{"compound": "diffusion of the pair of substitutional Cu and a vacancy on Si sites along the coincidence interface of tetragonal WSi2(110) with Ti-terminated TiN(111)", "system": "surface cell ratio 4:9, misorientation 0.2°, ε1 = 1.2% and ε2 = 0.4% in TiN", "method": "DFT-PBEsol", "remark": "the same calculation in r2SCAN missed its lab check; an idealized interface", "segregation energy relative to the same defect in bulk WSi₂ (negative = favourable) [eV]": -0.47}
{"compound": "diffusion of the pair of substitutional S and a vacancy on Si sites along the coincidence interface of tetragonal WSi2(110) with Si-terminated 3C-SiC(111)", "system": "surface cell ratio 4:9, misorientation 0.2°, ε1 = -1.7% and ε2 = -2.5% in SiC", "method": "DFT (r2SCAN)", "remark": "this method missed its lab check; an idealized interface", "segregation energy relative to the same defect in bulk WSi₂ (negative = favourable) [eV]": -1.57}